DFT results

isotropic Eliashberg theory in r2SCAN run on trigonal La4Ir2I3 (#164) finished: Tc (iso. Eliashberg, r2SCAN) = 1.0 K
isotropic Eliashberg theory in r2SCAN run on tetragonal Hf3Ge2 (#127) finished: Tc (iso. Eliashberg, r2SCAN) = 0.8 K
isotropic Eliashberg theory in r2SCAN run on orthorhombic Zr2AlSi (#38) finished: Tc (iso. Eliashberg, r2SCAN) = 0.0 K
isotropic Eliashberg theory in r2SCAN run on tetragonal Ta5Ge3 (#140) finished: Tc (iso. Eliashberg, r2SCAN) = 0.7 K
isotropic Eliashberg theory in r2SCAN run on YPdZn (P-62m) finished: Tc (iso. Eliashberg, r2SCAN) = 2.6 K
isotropic Eliashberg theory in r2SCAN run on tetragonal Sc5SbTe4 (#87) finished: Tc (iso. Eliashberg, r2SCAN) = 1.7 K
isotropic Eliashberg theory in r2SCAN run on AlB2-type HfB2 finished: Tc (iso. Eliashberg, r2SCAN) = 0.0 K
isotropic Eliashberg theory in r2SCAN run on orthorhombic TiNbB2 (#38) finished: Tc (iso. Eliashberg, r2SCAN) = 0.0 K